Task: estimate the LDA result for SrPbSn2O6 [I-42m] (biaxially strained by +3% in the (100) plane, cell otherwise fixed).
Answer: m_h* (harmonic average over directions) 1.473 m_e

Task: estimate the PET-MAD-S 1.6 (machine-learned potential) result for Li2BaAsP [I4mm] (remark: without LO-TO splitting).
Answer: highest phonon wavenumber at q = 0 (without LO–TO splitting) 390 cm-1

Q: What does PBEsol give for RbBrF6 [R-3m]?
A: The density is 3.352 g/cm3 and the nearest-neighbor distance averaged over all atoms is 2.043 Å.

Task: estimate the r2SCAN result for Mo2Ru [P-3m1].
Answer: density 10.78 g/cm3, nearest-neighbor distance averaged over all atoms 2.647 Å, lattice parameter a 4.379 Å, lattice constant c 5.434 Å and mean first-shell distance at the Mo site 2.798 Å

Task: estimate the r2SCAN result for ZrNbGaC [P-3m1] (0% unlike-species pairs, P3m1 ordering).
Answer: calculated energy gap 0.0 eV

Task: estimate the vdW-DF3-opt2 result for AgSn2Sb [R-3m] (biaxially strained by -1.5% in the (0001) plane, cell otherwise fixed).
Answer: density of electronic states g(E) within roughly 0.2 eV on either side of the Fermi level 0.417 states/eV per atom and average Fermi velocity 9.646 10⁵ m/s

Task: estimate the LDA result for Zr3TaSe8 [R-3m].
Answer: density of electronic states g(E) within roughly 0.4 eV on either side of the Fermi level 0.344 states/eV per atom

Task: estimate the PBEsol result for ordered In0.5Al0.5As [P3m1] (-2% (11-20) biaxial strain).
Answer: atomic volume 25 A^3/atom